HISS predicts that Sr2SnO4(110) surface (Cmce) (7.8 Å thick film) has an electron affinity χ of 1.74 eV.
r2SCAN meta-GGA predicts that MgTl2SiSe4(100) surface (I-42m) (7.9 Å thick film) has an electron affinity χ of 4.83 eV.
HSEsol gives the (11-20) surface of AgAlSe2 (P3m1) (5.6 Å film) an electron affinity χ of 3.74 eV.
HISS gives Rb2KCoH6(110) surface (Fm-3m) (11.7 Å thick film) an electron affinity χ of 1.30 eV.
DFT-LDA predicts that the (10-10) surface of Cd3S2Se (P63mc) (3.6 Å film) has an electron affinity χ of 4.19 eV.
MVS gives NbSiC2(100) surface (Pmn2_1) (6.3 Å thick film) an electron affinity χ of 4.11 eV.
DFT (PBEsol) predicts that Tl2CdGeS4(100) surface (I-42m) (11.5 Å thick film) has an electron affinity χ of 4.84 eV.
HSE06 hybrid DFT gives a (001) film of RaCrS2 (about 9 Å thick (on the ordered crystal's own axes)) (remark: doubtful) an electron affinity χ of 2.55 eV.
HSEsol gives ScIn2N3(010) surface (Immm) (11.6 Å thick film) an electron affinity χ of 3.00 eV.
DFT (PBEsol) predicts that NaSrAs(110) surface (F-43m) (7.6 Å thick film) has an electron affinity χ of 2.93 eV.
N12 predicts that a sheet of ScSbSe2Te (Cm) (1L) (remark: doubtful) has an electron affinity χ of 3.61 eV.
HSE06 hybrid DFT predicts that a sheet of Sn5Ge3O8 (Pmm2) (2-layer stack) (remark: doubtful) has an electron affinity χ of 3.67 eV.
vdW-DF gives BaAsF(001) surface (Cmcm) (6.5 Å thick film) an electron affinity χ of 2.77 eV.
HISS+SOC predicts that a sheet of SrCaI4 (P2/m) (1L) has an electron affinity χ of 2.35 eV.
r²SCAN+SOC predicts that the (100) surface of In2AlN2As (Imm2) (3.7 Å film) has an electron affinity χ of 3.40 eV.
SOGGA predicts that Cs2AgCuBr6(100) surface (I4/mmm) (14.8 Å thick film) has an electron affinity χ of 5.54 eV.
r²SCAN+D3(BJ)-ATM predicts that the point defect V_Y (q = 0) in a sheet of YHSe2 (cell size N_atoms = 32) (remark: doubtful) has an electron affinity χ of 5.17 eV.
DFT-LDA predicts that a (001) film of CsLiPbSe2 (about 10 Å thick (on the ordered crystal's own axes), with Tl for the outermost Cs) has an electron affinity χ of 4.01 eV.
r2SCAN meta-GGA predicts that the (100) surface of NaBGeO4 (I-4) (4.8 Å film) has an electron affinity χ of 1.06 eV.
TASK predicts that GaAl4N5(100) surface (I-4) (3.5 Å thick film) has an electron affinity χ of 3.67 eV.
In experiments on HfO2 (phase not stated), the electron affinity is 2.5 eV. TASK predicts that the (101) surface of HfO2 (P42/nmc) (14.6 Å film) has an electron affinity χ of 1.33 eV.
HSE06 hybrid DFT gives YBO2Se(100) surface (Cmc2_1) (11.2 Å thick film) an electron affinity χ of 1.99 eV.
r2SCAN meta-GGA gives a sheet of InClBr2 (C2) (1 layer) an electron affinity χ of 4.00 eV.
In experiments on ZrO2 (phase not stated), the electron affinity is 2.5 eV. optB88-vdW gives monoclinic ZrO2(110) surface (10.9 Å thick film) an electron affinity χ of 2.33 eV.